## LaSeI (R-3m)
HSE06, with r2SCAN's spin-orbit correction results
calculated bandgap of the photodiode absorber: 3.26 eV

## monazite-type calcium sulfate (#14)
HSE06, without spin-orbit coupling results
calculated bandgap of the photodiode absorber: 8.21 eV